DFT results

According to r²SCAN, Nb2BAs (space group P63/mmc) (remark: metallic, and in good metals electrons carry most of the heat) has an electronic heat conductivity λe at room temperature by the Wiedemann–Franz–Lorenz law of 23 W/m·K, a K/μ of 1.53, a vl of 7.00 km/s, a shear sound velocity of 4.14 km/s, an average sound velocity of 4.58 km/s, a Debye temperature TD of 554 K and a lower limit of lattice thermal conductivity of 1.4 W/m·K.

At the r²SCAN level, hexagonal Ta4Al3 (space group P6/mmm, No. 191) (remark: metallic, and in good metals electrons carry most of the heat) shows an electronic heat conductivity λe at room temperature by the Wiedemann–Franz–Lorenz law of 14 W/m·K, a K/μ of 1.87, a vl of 5.21 km/s, a shear sound velocity of 2.91 km/s, an average sound velocity of 3.24 km/s, a Debye temperature TD of 379 K and a lower limit of lattice thermal conductivity of 0.95 W/m·K.